Calculated properties

crystal & symmetry & case & functional & result \\
\hline
HfZrNiP & P2$_{1}$/m & - & PBE & computed bandgap energy 0.00 eV \\
Zr$_{2}$W$_{2}$C$_{3}$ & R3m & neutral V$_\text{W}$ center (site 1 of 2), simulation box of 28 atoms & r²SCAN & density of states within about 0.4 eV of the Fermi energy 0.325 states/eV per atom \\
SrGaSnH & P3m1 & - & r²SCAN & computed maximum gap around the Fermi energy 0.761 eV; computed HOMO-LUMO energy gap ΔE$_{HL}$ 0.761 eV \\
Cd4Te2SeS & P-42m & - & SevenNet-l3i5 (machine-learned potential) & B$_{0}$ 40 GPa \\